First-principles data

Calculations on CoCuAl (space group Imma) with GGA-PBEsol yield a volume of 12.2 Å³ per atom.
With HSE, we obtain for Nb6NiPt (space group Pm-3) a density of states within about 0.2 eV of the Fermi level of 0.768 states/eV per atom.
With DFT-LDA, we obtain for NaHSe (space group P4/nmm) a volume of 19.1 Å³ per atom.
Calculations on Ni2Ag2In5Bi (space group P3m1) with PET-OMat-S (machine-learned potential) (remark: without LO-TO splitting) yield a top optical phonon of 165 cm⁻¹.
Calculations on Ge4SiC (space group P3m1) (at 10 GPa) with GGA-PBEsol yield a density of states within about 0.2 eV of the Fermi level of 0.225 states/eV per atom.
Calculations on Cu3AgCd2Si2Se8 (space group C2) with HSE yield a volume of 23.5 Å³ per atom.
Calculations on La4GeAsSe2 (space group Imma) (Imma ordering, 46% unlike pairs) with r²SCAN yield a theoretical band gap of 0.00 eV.
With GFN1-xTB (tight binding), we obtain for PbGeSi4N8 (space group I-4) (strained +3% in shear between [100] and [001]) an energy relative to the unstrained cell of 3.030 meV/atom and a shear stress of 2.775 GPa.